Simulation summary

Task: estimate the PBEsol ΔSCF on r2SCAN+rVV10 geometries result for a surface Hf atom (bonded to 6 O; 0.9 Å below the adsorbate-free surface's top heavy atom) beside reacted SiMe3(NHSiMe3) (split into C3H10NSi (on Hf) and C3H9Si (on O)) on clean m-HfO2(001) (adsorption density 0.95 nm⁻²) (remark: its lab check passed, but had no case like this; the surface is metastable, as it has a lower form; its calibration, in a metal, may not carry over; other products may be lower; less sure for a transition metal in a compound).
Answer: core-level Hf 4f7/2 binding energy (from the vacuum level of the adsorbate-free surface, calibrated to one measured line) 21.62 eV